formula & symmetry & theory & largest Pockels coefficient [pm/V] & largest n3r [pm/V] & largest n3r over the permittivity along the field [pm/V] \\
\hline
Ga2TeSe2 & #9 & r²SCAN and r²SCAN+rVV10 & 5.19 & 103 & 8.68 \\